DFT results

- In vacancy near the interface of Al2O3 on an In-terminated InP(001) surface, 6.5 Å into the InP from interface 1, the upper cation-terminated (001) face of InP against Al2O3, site bonded to 4 P: HISS (remark: one site in one model; a metastable level in HSE06; the defect moves or rebonds away from this site; not converged with the cell's size; the same calculation in HSE06 missed its lab check) defect transition level (+1/0) above E_V of InP 1.56 eV